DFT results

We ran r²SCAN on AlAu6La2 (P-3m1, #164) (uniaxial strain ε = +1.6% along [0001]) and found that its density of states within about 0.2 eV of the Fermi level is 0.423 states/eV per atom and its uniaxial stress, positive in tension is 0.884 GPa.
We ran PET-OMat-S+D3(BJ) (machine-learned potential) on C4H10S (P1, #1) (remark: doubtful: it relaxed to a cell whose proportions differ from the given one's by over 8%) and found that its volume is 9.2 Å³ per atom.
We ran r²SCAN on Sc2Hf2Pd9Pt3 (Cm) and found that its energy of formation is -0.98 eV per atom.
When Zn4P6N12S (I-43m, #217) (uniaxial strain ε = -1.5% along [111]) is calculated with r²SCAN, the energy relative to the unstrained cell is 2.247 meV/atom and the uniaxial stress, positive in tension is -3.827 GPa.